Calculated properties

formula; case; functional; remark; integral reaction energy at this coverage, averaged from zero coverage [eV]
Ge(100)-(2×1) surface with every dimer terminated by one H per atom, loaded with 0.8 HCl/nm²; reaction HCl(g) → HCl(surface, split or whole), 1.28 nm² cell; HSE06//r2SCAN+rVV10; "r2SCAN+rVV10 missed its lab check on metals; a rebuilt layer, which a real surface needn't reach"; -0.42